At the DFT (r2SCAN) level, AlBe2F7 (No. 149) shows an electronic permittivity by r2SCAN of 1.78.
According to hybrid DFT (HSE06), CaGaInO4 (No. 14) has an energy of formation of -2.1 eV per atom.